Calculated properties

## H$_6$IrLa (R$\bar{3}$m)
DFT (LDA) results
electron effective mass: 0.56 m_e

## C22H24S2 (P-1), at 2 GPa
PBEsol+D3(BJ) results
electron effective mass: 4.20 m_e

## CTe2 (P42/mnm), at 1.5 GPa
r2SCAN+D3(BJ) results
electron effective mass: 0.51 m_e

## PbCd3S4 (Pm)
DFT (LDA) results
electron effective mass: 0.32 m_e

## C$_5$FeO$_5$ (C2/c), +2% biaxial (001) strain at constant perpendicular cell length
rVV10 results
electron effective mass: 4.70 m_e

## keatite (SiO2) (P43212), +1.5% uniaxial strain along [001]
DFT (r2SCAN) results
electron effective mass: 0.53 m_e
experiment: SiO2 (amorphous): electron mass 0.5 m_e (film, tunnelling effective mass, thermally grown thin oxide, Fowler-Nordheim tunnelling)

## AgAlNaS$_4$Tl (I$\bar{4}$)
WC results
electron effective mass: 0.26 m_e

## MgPbS$_2$ (I$\bar{4}$2d)
DFT (PBEsol) results
electron effective mass: 0.48 m_e